{"formula": "BeHgGeSiAs₄", "sg": "#82", "xc": "HSEsol", "E_form [eV per atom]": -0.13}
{"formula": "SrRh₂Bi₂", "sg": "#129", "xc": "r2SCAN meta-GGA", "theoretical density [g/cm3]": 9.79, "ΔE vs. competing phases [meV per atom]": 14, "cohesive energy [eV per atom]": 3.92, "DOS at the Fermi level [per eV per atom]": 0.57}
{"formula": "KTiAs", "sg": "P4/nmm", "xc": "r2SCAN+rVV10", "bulk modulus [GPa]": 32}
{"formula": "SiO(SeO₃)", "sg": "#62", "xc": "r2SCAN meta-GGA", "ion-clamped dielectric constant (r²SCAN)": 2.76}
{"formula": "ScTi₂Ru₃(123̄2) slab", "sg": "#164", "xc": "r2SCAN meta-GGA", "E_surf [J/m^2]": 2.69}
{"formula": "KTlF₂", "sg": "#129", "xc": "HSE06 with spin-orbit coupling where it matters, averaged at 300 K, over all directions", "avg. m_h* at the HSE06 level [m_0]": 0.74}
{"formula": "Li2ScTiB6", "sg": "P-6m2", "xc": "r2SCAN meta-GGA", "total magnetic moment per atom [μB/atom]": 0.00}
{"formula": "V₂O₅ (divanadium pentoxide)", "sg": "#5", "xc": "r2SCAN, of the electrons alone, at long wavelengths", "birefringence Δn": 0.025, "optical index n": 2.642, "measured": "V2O5 (Pmmn): refractive index = 2.42"}